Calculated properties

* Ga2Al3BAs6 [Cm], neutral Al self-interstitial, 72-atom cell, μi = μi(pure element): r²SCAN+D3(BJ) (remark: doubtful: it includes the strain energy of another functional's geometry) formation energy 1.65 eV
* Ga2Al4AsSb5 [Pmm2], substitutional Ge impurity at the Ga site, 1 out of 8: PET-OMat-S (machine-learned potential) substitution energy 0.80 eV
* CdAt2, sheet: HSE12 calculated widest gap near the Fermi level 3.103 eV, calculated gap between filled and empty levels 3.103 eV
* CaMgAu2 [P4/mmm], (110) surface, 7.2 Å thick film: r2SCAN meta-GGA work function 3.28 eV
* Rb3BAs2 [C2/c], (110) surface, 6.5 Å thick film: HISS calculated band gap 1.67 eV
* Ta4Nb5 [P-3m1], (10-10) surface, 8.0 Å film: r²SCAN+SOC (remark: doubtful: it includes the strain energy of another functional's geometry) surface energy 2.63 J/m2
* NbMnAu2 [P4/mmm], neutral Au-on-Mn antisite, 32-atom cell, μi = μi(pure element): HSE06 hybrid DFT (remark: doubtful: it includes the strain energy of another functional's geometry) formation energy 0.36 eV
* Mg3Hf2TiN6 [C2/m], (100) surface, 13.2 Å thick film: DFT (PBEsol) electron affinity 3.08 eV
* MgMnHfSe4 [Imma], neutral Mn vacancy, 28-atom cell, from the pure elements: DFT (PBEsol) formation energy 0.79 eV
* Y2AuCuSi2 [P-6m2]: HSE12s density of states within about 0.4 eV of the Fermi level 0.305 states/eV per atom
* SrPdAgSi2 [I-4m2], La substituting for Sr, 1 in 5: PET-OMAD-S (machine-learned potential) substitution energy -0.96 eV
* Ga14Se7Bi2Te12 [P1], middle pair: r2SCAN meta-GGA lattice constant a 10.24 Å, lattice constant b 10.90 Å, lattice constant c 11.15 Å, shortest distance between the two Bi atoms 4.127 Å
* Li3AgLu4Te8 [P-3m1]: DFT (PBEsol) formation energy -1.13 eV/atom
* Mg6ZnAl [P-6m2]: DFT-LDA density of states within about 0.4 eV of the Fermi level 0.373 states/eV per atom
* RbLaSiC4N8 [I-4], neutral Si-on-C antisite, 30-atom cell, μi = μi(pure element): r2SCAN meta-GGA formation energy 0.82 eV
* Cu7IrAl8O16 [C2/m], close pair: DFT (PBEsol) (remark: doubtful) interaction energy of the pair (negative for attraction) -1.454 eV
* ScAgGa [Immm], (100) surface, 6.7 Å thick film: vdW-DF2 (remark: doubtful: it includes the strain energy of another functional's geometry) surface energy 0.95 J/m2
* Ta2NbIn2S6 [C2], neutral S interstitial, 33-atom cell: r2SCAN meta-GGA density of states within about 0.4 eV of the Fermi level 0.283 states/eV per atom
* ordered FeSc2Si1.5Ge0.5 [Cm]: MACE-MPA-0 (machine-learned potential) transverse speed of sound in a polycrystal 3.697 km/s, elastic Debye temperature 481.9 K
* ScHf2Zr4 [R-3m], (10-11) surface, 8.2 Å thick film: HSE06 hybrid DFT density of states within about 0.2 eV of the Fermi level 1.121 states/eV per atom
* Sc5AsSe5 [C2/m]: DFT (PBEsol) lowest optical phonon at the zone centre (negative if imaginary) 77.73 cm⁻¹
* tetragonal AgInSe2, substitutional Co impurity at the In site, 1 out of 8: r2SCAN meta-GGA substitution energy 1.65 eV
* Fe2Si [P-62m], substitutional Co impurity at the Fe site (13-fold site), 1 out of 18: r2SCAN meta-GGA substitution energy 0.17 eV
* calcium titanate-type MgAl2O4, substitutional Cd impurity at the Al site, 1 out of 20: r²SCAN+rVV10 calculated widest gap near the Fermi level 5.330 eV, calculated gap between filled and empty levels 0.354 eV